Simulation summary

We ran r²SCAN on recoil-free γ-ray resonance absorption by gadolinium-155 in monoclinic Gd₄O₇BCl (P2₁/c) and found that its mean IS (vs. SmPd₃ source) is 0.53 mm/s.
When recoil-free γ-ray resonance absorption by gadolinium-155 in monoclinic Gd₄B₄O₁₁F₂ (C2/c) is calculated with r²SCAN, the mean IS (vs. SmPd₃ source) is 0.59 mm/s.
When recoil-free γ-ray resonance absorption by gadolinium-155 in triclinic GdCuSe₂O₆Cl (P1̄) is calculated with r²SCAN, the mean IS (vs. SmPd₃ source) is 0.59 mm/s.
When recoil-free γ-ray resonance absorption by gadolinium-155 in monoclinic Gd₄Li₄Rb₂S₉ (C2/m) is calculated with r²SCAN, the mean IS (vs. SmPd₃ source) is 0.51 mm/s.
We ran r²SCAN on recoil-free γ-ray resonance absorption by gadolinium-155 in orthorhombic Gd₃BS₆ (Cmc2₁) and found that its mean IS (vs. SmPd₃ source) is 0.54 mm/s.
When recoil-free γ-ray resonance absorption by gadolinium-155 in orthorhombic Ru₄Gd₃Si₁₂ (Cmce) is calculated with r²SCAN, the mean IS (vs. SmPd₃ source) is 0.53 mm/s.
We ran r²SCAN on recoil-free γ-ray resonance absorption by gadolinium-155 in monoclinic Gd₂BaSi₂S₈ (Cc) and found that its mean IS (vs. SmPd₃ source) is 0.61 mm/s.
We ran r²SCAN on recoil-free γ-ray resonance absorption by gadolinium-155 in tetragonal gadolinium thiophosphate (I4₁/acd) and found that its mean IS (vs. SmPd₃ source) is 0.63 mm/s.
When recoil-free γ-ray resonance absorption by gadolinium-155 in orthorhombic V₄YGd₃O₁₆ (C222) is calculated with r²SCAN, the mean IS (vs. SmPd₃ source) is 0.60 mm/s.
We ran r²SCAN on recoil-free γ-ray resonance absorption by gadolinium-155 in orthorhombic Tl₅Gd₃ (Cmcm) and found that its mean IS (vs. SmPd₃ source) is 0.57 mm/s.
When recoil-free γ-ray resonance absorption by gadolinium-155 in monoclinic Gd₄N₂Se₃ (C2/m) is calculated with r²SCAN, the mean IS (vs. SmPd₃ source) is 0.49 mm/s.
We ran r²SCAN on recoil-free γ-ray resonance absorption by gadolinium-155 in rhombohedral Gd₄Sr₃O₉ (R3) and found that its mean IS (vs. SmPd₃ source) is 0.44 mm/s.
When recoil-free γ-ray resonance absorption by gadolinium-155 in orthorhombic GaCo₂Gd₆ (Immm) is calculated with r²SCAN, the mean IS (vs. SmPd₃ source) is 0.12 mm/s.
We ran r²SCAN on the 155Gd Mössbauer spectrum of Gd4NS3Cl3 (P63mc) and found that its mean IS (vs. SmPd₃ source) is 0.56 mm/s.
When the 155Gd Mössbauer spectrum of Gd3MgPdCd2Ga2 (Amm2) is calculated with r²SCAN, the mean IS (vs. SmPd₃ source) is 0.39 mm/s.